Simulation summary

At the CCSD(T)//PBE0-D3(BJ) level, the gas-phase reaction InF3(PMe3) → InF3 + PMe3 shows a bond dissociation enthalpy at 298 K of 152.0 kJ/mol.
According to CCSD(T)//PBE0-D3(BJ), the gas-phase reaction Zr(MeCp)(OMe)3 → Zr(MeCp)(OMe)2 + OMe (remark: not checked against measurements) has a bond dissociation enthalpy at 298 K of 447.3 kJ/mol.
According to ωB97M(2)//PBE0-D3(BJ), the gas-phase reaction SOCl2 → SCl2 + O (remark: not checked against measurements) has a bond dissociation enthalpy at 298 K of 424.4 kJ/mol.
At the ωB97M(2)//PBE0-D3(BJ) level, the gas-phase reaction Fe(CO)4(PF3) → Fe(CO)3(PF3) + CO (remark: this method missed its lab check; far from the other functionals) shows a bond dissociation enthalpy at 298 K of 263.1 kJ/mol.